Q: What does HSE06 hybrid DFT give for the H_i–B_Si complex in β-Si3N4 [P63/m, #176] (net spin 0 μB at charge 0 and 1 μB at charge -1, in a metastable form at charge -1) (remark: it has rearranged away from the named sites; one charge is never the lowest (negative U))?
A: The transition level ε(0/1-) measured from the VBM is 5.20 eV and the transition level ε(0/1-) measured down from the CBM is 0.56 eV.